Pt₃Ag₅ (No. 123) | PET-MAD-S 1.6 (machine-learned potential) | lowest optical phonon at the zone centre (negative if imaginary) 36.05 cm⁻¹
LiPd₂ (No. 227) | DFT (PBEsol) | lowest optical phonon at the zone centre (negative if imaginary) 54.93 cm⁻¹
ScAu3O6 (P-1) | MACE-MPA-0+D3(BJ) (machine-learned potential) (remark: doubtful) | lowest optical phonon at the zone centre (negative if imaginary) 67.13 cm⁻¹
SnTiCl₆ (No. 225) | SevenNet-0 (machine-learned potential) | lowest optical phonon at the zone centre (negative if imaginary) -86.61 cm⁻¹
Ag4CuIn (F-43m) | DFT (PBEsol) | lowest optical phonon at the zone centre (negative if imaginary) -62.89 cm⁻¹
Pt₆InAl (No. 123) | r2SCAN meta-GGA | lowest optical phonon at the zone centre (negative if imaginary) 70.23 cm⁻¹
XeC₂O₄F₂ (No. 12), at 1 GPa | HSE06+D3(BJ) | lowest optical phonon at the zone centre (negative if imaginary) 62.05 cm⁻¹
Zr7W6O30 (P3), on the lattice of Ti7W6O30 | DFT (PBEsol) | lowest optical phonon at the zone centre (negative if imaginary) 44.57 cm⁻¹